{"formula": "SrCuIn2", "sg": "#63", "xc": "r²SCAN", "states at the Fermi level per eV per atom of its element (Sr 4d)": 0.42, "states at the Fermi level per eV per atom of its element (Cu 3d)": 0.073, "states at the Fermi level per eV per atom of its element (In 5s)": 0.068, "states at the Fermi level per eV per atom of its element (In 5p)": 0.36}
{"formula": "ordered Ba0.5Ca0.5AuGe", "sg": "#164", "xc": "r²SCAN", "states at the Fermi level per eV per atom of its element (Ba 5d)": 0.51, "states at the Fermi level per eV per atom of its element (Ca 3d)": 0.29, "states at the Fermi level per eV per atom of its element (Au 5d)": 0.13, "states at the Fermi level per eV per atom of its element (Ge 4s)": 0.018, "states at the Fermi level per eV per atom of its element (Ge 4p)": 0.62}
{"formula": "Ba3Pt2ScO9", "sg": "#164", "xc": "r²SCAN", "states at the Fermi level per eV per atom of its element (Ba 5d)": 0.086, "states at the Fermi level per eV per atom of its element (Pt 5d)": 1.52, "states at the Fermi level per eV per atom of its element (Sc 3d)": 0.055, "states at the Fermi level per eV per atom of its element (O 2p)": 0.54}
{"formula": "La12ScAl3", "sg": "P4/mmm", "xc": "r²SCAN", "states at the Fermi level per eV per atom of its element (La 5d)": 1.18, "states at the Fermi level per eV per atom of its element (La 4f)": 0.13, "states at the Fermi level per eV per atom of its element (Sc 3d)": 1.18, "states at the Fermi level per eV per atom of its element (Al 3p)": 0.66}
{"formula": "Pd8Bi2Se", "sg": "#12", "xc": "r²SCAN", "states at the Fermi level per eV per atom of its element (Pd 4d)": 0.31, "states at the Fermi level per eV per atom of its element (Bi 6s)": 0.068, "states at the Fermi level per eV per atom of its element (Bi 6p)": 0.38, "states at the Fermi level per eV per atom of its element (Se 4p)": 0.40}
{"formula": "Sr2MgZn2", "sg": "#127", "xc": "r²SCAN", "states at the Fermi level per eV per atom of its element (Sr 4d)": 1.16, "states at the Fermi level per eV per atom of its element (Zn 3d)": 0.006}
{"formula": "Ag7Au3In2", "sg": "#65", "xc": "r²SCAN", "states at the Fermi level per eV per atom of its element (Ag 4d)": 0.041, "states at the Fermi level per eV per atom of its element (Au 5d)": 0.067, "states at the Fermi level per eV per atom of its element (In 5s)": 0.097, "states at the Fermi level per eV per atom of its element (In 5p)": 0.49}
{"formula": "Zr6FeTe2", "sg": "P-62m", "xc": "r²SCAN", "states at the Fermi level per eV per atom of its element (Zr 4d)": 0.71, "states at the Fermi level per eV per atom of its element (Fe 3d)": 0.58, "states at the Fermi level per eV per atom of its element (Te 5s)": 0.009, "states at the Fermi level per eV per atom of its element (Te 5p)": 0.046}
{"formula": "LaNiGa6", "sg": "#123", "xc": "r²SCAN", "states at the Fermi level per eV per atom of its element (La 5d)": 0.29, "states at the Fermi level per eV per atom of its element (La 4f)": 0.13, "states at the Fermi level per eV per atom of its element (Ni 3d)": 0.23, "states at the Fermi level per eV per atom of its element (Ga 4s)": 0.049, "states at the Fermi level per eV per atom of its element (Ga 4p)": 0.17}
{"formula": "Na3Mn2CrTe6", "sg": "#12", "xc": "r2SCAN+rVV10", "states at the Fermi level per eV per atom of its element (Mn 3d)": 0.28, "states at the Fermi level per eV per atom of its element (Cr 3d)": 0.18, "states at the Fermi level per eV per atom of its element (Te 5s)": 0.012, "states at the Fermi level per eV per atom of its element (Te 5p)": 0.52}
{"formula": "Ca3Pt3Si", "sg": "#12", "xc": "r²SCAN", "states at the Fermi level per eV per atom of its element (Ca 3d)": 0.23, "states at the Fermi level per eV per atom of its element (Pt 5d)": 0.19, "states at the Fermi level per eV per atom of its element (Si 3p)": 0.52}
{"formula": "CaY2In3", "sg": "#123", "xc": "r²SCAN", "states at the Fermi level per eV per atom of its element (Ca 3d)": 0.33, "states at the Fermi level per eV per atom of its element (Y 4d)": 1.03, "states at the Fermi level per eV per atom of its element (In 5s)": 0.038, "states at the Fermi level per eV per atom of its element (In 5p)": 0.27}